Crystal  Symmetry  System  Theory  Electron DP constant [eV]
Sb2TeS2  R3m, No. 160  -  strained cells' levels (r2SCAN, without spin-orbit coupling)  4.2
barium zinc tungstate (Ba2ZnWO6)  Fm-3m, No. 225  -  strained cells' levels (r2SCAN, without spin-orbit coupling)  0.7
Cu2CdSiSe4  I-42m, No. 121  temperature: 600, bands: hse06, carriers: electrons, doping: 19  strained cells' levels (r2SCAN, without spin-orbit coupling)  6.0
LaVN3  P1, No. 1  -  strained cells' levels (r2SCAN, without spin-orbit coupling)  0.9
MgGeP2  I-42d  -  strained cells' levels (r2SCAN, without spin-orbit coupling)  2.9
BiScO4  P2/c  -  strained cells' levels (r2SCAN, without spin-orbit coupling)  3.9
KPt2Se3  R-3m, No. 166  -  strained cells' levels (r2SCAN, without spin-orbit coupling)  1.1
double perovskite La2MgPtO6  -  -  strained cells' levels (r2SCAN, without spin-orbit coupling)  4.3
ZnBeSe2  I-42d, No. 122  -  strained cells' levels (r2SCAN, without spin-orbit coupling)  2.6
lanthanum fluoride (LaF3)  P63/mmc, No. 194  -  strained cells' levels (r2SCAN, without spin-orbit coupling)  6.2
Al2SbSe4  P4/nnc, No. 126  -  strained cells' levels (r2SCAN, without spin-orbit coupling)  1.0
Ge3P4  I-42m, No. 121  temperature: 600, bands: hse06, carriers: electrons, doping: 19  strained cells' levels (r2SCAN, without spin-orbit coupling)  2.2